orthorhombic KSrPSe<sub>3</sub>S (Pnma) / r2SCAN+rVV10 / V/N: 28.6 Å³/atom
CaLaSi2H2 (Amm2) / phonons alone in r2SCAN, at 300 K / electron λ<sub>mfp</sub> (300 K, r2SCAN): 7.3 nm
tetragonal RbSbO<sub>3</sub> (I4<sub>1</sub>md) / r2SCAN / density: 5.66 g cm⁻³ / cohesive energy: 4.06 eV per atom
tetragonal ScIrSn<sub>4</sub> (I4/mcm) / r2SCAN / computed energy gap: 0.00 eV
hexagonal ThP<sub>3</sub> (P6<sub>3</sub>/mmc) / r2SCAN / density: 6.40 g cm⁻³ / cohesive energy: 4.76 eV per atom / N(E<sub>F</sub>): 0.38 per eV per atom
Ca2ZnAl3 (R-3m) / r2SCAN / flat-surface solar absorptance: 31 % / −ε<sub>1</sub>/ε<sub>2</sub> at 250 nm: 0.97 / spectral reflectance at 250 nm: 62 % / luminous transmittance in daylight (10 nm film): 31 %
LiScAs2O7 (C2) / HSE06 / computed minimum direct band gap: 6.07 eV / density: 3.79 g cm⁻³ / energy relative to the most stable decomposition products: -18 meV/atom
MgZr2RuH4 (P4/mmm) / PBEsol / formation energy: -0.48 eV per atom